DFT results

| crystal | space group | system | functional | result |
|---|---|---|---|---|
| 4H-SiC | P6₃mc, No. 186 | W substituting for Si (W_Si), 4H host, nearly Cs-symmetric S = 1/2 center at the silicon k site, net charge +1 | r2SCAN on HSE06 geometries | spin population summed over all C atoms 0.14 electrons; spin population summed over all Si atoms 0.17 electrons; spin population summed over all W atoms 0.68 electrons |
| α-quartz SiO₂ | P3₂21, No. 154 | C substituting for O next to Ge substituting for Si (C_O–Ge_Si), charge state -1, total spin 1/2, approximate point group C1 | DD-PBE0 on HSE06 geometries | spin population summed over all C atoms 0.83 electrons; spin population summed over all Ge atoms 0.03 electrons; spin population summed over all O atoms 0.10 electrons; spin population summed over all Si atoms 0.04 electrons |